Compound, Symmetry, System, Theory, Remark, Result
SiC, "P63mc, hexagonal", "P_C at a 30° C-core Shockley partial on the (0001) basal plane, 4H polytype, Burgers vector 1/3⟨1-100⟩, line along ⟨11-20⟩, glide plane (0001), core structure: glide set, with its core atoms paired along the line, one defect per 12.3 Å of line", dielectric-dependent r2SCAN hybrid on r2SCAN geometries, the same calculation in r2SCAN missed its lab check in Si, "binding energy to the dislocation (positive if they attract, charge +1) 1.32 eV"
Si, "Fd-3m, cubic", "Ga on an interstitial site at the Frank sessile partial dislocation of interstitial type, Burgers vector 1/3⟨111⟩, line along ⟨110⟩, fault plane (111), core structure: 5/7 ring, with every atom fourfold, one defect per 15.4 Å of line", r2SCAN, this method missed its lab check, "binding energy to the dislocation (positive if they attract, charge +1) 1.46 eV"
GaAs, "F-43m, cubic", "Ti substituting for Ga at the Ga-core Lomer edge dislocation, Burgers vector 1/2⟨110⟩, line along ⟨110⟩, glide plane (001), core structure: 5/7 ring, one defect per 16.0 Å of line", HSE06 on r2SCAN geometries, "the same calculation in r2SCAN missed its lab check in Si; may be much too strong, as the cell's other dislocations add to the shear; the crystal between the cell's cores is strongly sheared", "binding energy to the dislocation (positive if they attract, charge 0) 0.53 eV; binding energy to the dislocation (positive if they attract, charge +1) 0.72 eV"
InP, "F-43m, cubic", "P-site O impurity at the Lomer edge dislocation with In core, Burgers vector 1/2⟨110⟩, line along ⟨110⟩, glide plane (001), core structure: 5/7 ring, one defect per 16.7 Å of line", HSE06 on r2SCAN geometries, "the same calculation in r2SCAN missed its lab check in Si; includes the potential of a charged line, which depends on the cell; the crystal between the cell's cores is strongly sheared", "binding energy to the dislocation (positive if they attract, charge +1) 1.70 eV"